WSnO$_4$ in Pnna, #52, [010], [001] shear strain component = +1.2% by HSE06 (remark: doubtful: the differences between the cells may be largely numerical noise or rounding) => calculated band gap E$_g$ 2.2 eV [expt.: unstrained WSnO4 (α, Pnna): band gap = 1.7 eV (approximate)]